We ran PBEsol on rescaled r2SCAN geometries on decohesion at a (111) layer of interstitial fluorine atoms in Cu (space group No. 225) (4.52 F atoms/nm² (1 per 4 primitive surface cells), charge-neutral supercell, cleaved between atomic layers 2.06 Å apart) (remark: not checked against measurements) and found that its change in unrelaxed cleavage energy per F atom with respect to the pristine crystal is -2.81 eV, its ideal cleavage strength (rigid separation, estimated at the opening where the r2SCAN stress peaks) is 9.24 GPa and its estimated change in peak cohesive stress (σ_max − σ_max,pure)/σ_max,pure at the r2SCAN peak-traction opening is -61.0 %. When decohesion at a (111) layer of interstitial fluorine atoms in Al (space group No. 225) (3.63 F atoms/nm² (1 per 4 primitive surface cells), charge-neutral supercell, cleaved between atomic layers 2.30 Å apart) is calculated with r2SCAN+rVV10 on r2SCAN geometries (remark: not checked against measurements), the change in unrelaxed cleavage energy per F atom with respect to the pristine crystal is -1.56 eV, the ideal cleavage strength (rigid separation, estimated at the opening where the r2SCAN stress peaks) is 6.06 GPa and the estimated change in peak cohesive stress (σ_max − σ_max,pure)/σ_max,pure at the r2SCAN peak-traction opening is -56.7 %.